Computed values

## a free-standing (001) film of 6 cation layers cut from polar orthorhombic (Pca21) Hf0.5Zr0.5O2, polar axis c, Hf and Zr in alternate planes, with 2 × (OH⁻ added on the positive face and H⁺ added on the negative face) per 26 Å² cell, faces named by its polarization as cut
LDA on r2SCAN+rVV10 geometries results
remark: not checked against measurements; the film left that phase as it relaxed, and what it became depends on the search; rough, as the bare film leaves this phase
energy change from the bare film (per pair of charges put on the faces, taking up H2O, negative if favorable): -2.508 eV

## slab model of the tetragonal HfO$_2$ (112) surface (P42/nmc, free-standing, 8 cation layers), indexed on a 3.6 × 3.6 × 5.2 Å cell, with 1 × (O replaced by NH) on each face per 36 Å² cell
LDA on r2SCAN+rVV10 geometries results
remark: not checked against measurements; the bare film is only metastable; it may have no barrier to the lower form; only metastable
energy change from the bare film (per O replaced by NH, taking up NH3 and giving off H2O, negative if favorable): 0.704 eV

## vacuum-separated ZrO$_2$ (100) slab containing 6 cation planes and constructed from the nonpolar orthorhombic structure (space group Pbcn), indexed on a 5.0 × 5.6 × 5.2 Å cell, with 1 H2O taken up on each face per 29 Å² cell
LDA on r2SCAN+rVV10 geometries results
remark: the same calculation in r2SCAN+rVV10 missed its lab check; the Pbcn crystal isn't quite a minimum; the bare film is only metastable
energy change from the bare film (per H2O taken up, negative if favorable): -2.500 eV